Computed values

compound & theory & remark & result \\
\hline
monolayer PtTe2 on RuO2(110) & r2SCAN+rVV10 & - & Wad (unrelaxed) 0.769 J/m2; interface distance d 1.971 angstrom; work function Φ of the contact 5.480 eV; vacuum-level shift ΔE_vac upon sheet adsorption -0.821 eV \\
monolayer arsenene on a Fe(110) electrode & r2SCAN+rVV10 & - & Wad (unrelaxed) 1.799 J/m2; interface distance d 2.198 angstrom; work function Φ of the contact 4.952 eV; vacuum-level shift ΔE_vac upon sheet adsorption -0.466 eV \\
monolayer MoSSe (Se side down) on Sc(0001) & r2SCAN+rVV10 & - & Wad (unrelaxed) 2.289 J/m2; interface distance d 2.017 angstrom; work function Φ of the contact 3.861 eV; vacuum-level shift ΔE_vac upon sheet adsorption 1.143 eV \\
monolayer GaS on a TaSe₂ electrode & r2SCAN+rVV10 & - & Wad (unrelaxed) 0.251 J/m2; interface distance d 3.398 angstrom; work function Φ of the contact 5.612 eV; vacuum-level shift ΔE_vac upon sheet adsorption -0.179 eV \\
monolayer MoS2 on CoSi2(111) & r2SCAN+rVV10 & - & Wad (unrelaxed) 0.381 J/m2; interface distance d 3.083 angstrom; work function Φ of the contact 5.236 eV; vacuum-level shift ΔE_vac upon sheet adsorption -0.013 eV \\
monolayer antimonene on a Td-MoTe₂ electrode & r2SCAN+rVV10 & - & Wad (unrelaxed) 0.227 J/m2; interface distance d 3.529 angstrom; work function Φ of the contact 4.805 eV; vacuum-level shift ΔE_vac upon sheet adsorption -0.040 eV \\
monolayer ZrSe₃ on a 1T-TaSe₂ electrode & r2SCAN+rVV10 & - & Wad (unrelaxed) 0.286 J/m2; interface distance d 3.43 angstrom; work function Φ of the contact 4.835 eV \\
monolayer h-BN on a VS₂ electrode & r2SCAN+rVV10 & - & Wad (unrelaxed) 0.294 J/m2; interface distance d 3.356 angstrom; work function Φ of the contact 5.671 eV; vacuum-level shift ΔE_vac upon sheet adsorption -0.220 eV \\
monolayer InSe on a Fe(110) electrode & r2SCAN+rVV10 & the sheet didn't stay whole & Wad (unrelaxed) 2.060 J/m2; interface distance d 2.179 angstrom; work function Φ of the contact 5.085 eV; vacuum-level shift ΔE_vac upon sheet adsorption -0.222 eV \\
monolayer MoSSe (S side down) on a Ta(110) electrode & r2SCAN+rVV10 & - & Wad (unrelaxed) 2.274 J/m2; interface distance d 2.178 angstrom; work function Φ of the contact 4.984 eV; vacuum-level shift ΔE_vac upon sheet adsorption -0.677 eV \\
monolayer MoTe2 on Ni(111) & r2SCAN+rVV10 & - & Wad (unrelaxed) 1.332 J/m2; interface distance d 2.387 angstrom; work function Φ of the contact 5.011 eV; vacuum-level shift ΔE_vac upon sheet adsorption -0.683 eV \\
monolayer WSSe (S side down) on a Mg(0001) electrode & r2SCAN+rVV10 & - & Wad (unrelaxed) 0.535 J/m2; interface distance d 2.694 angstrom; work function Φ of the contact 3.894 eV; vacuum-level shift ΔE_vac upon sheet adsorption -0.145 eV \\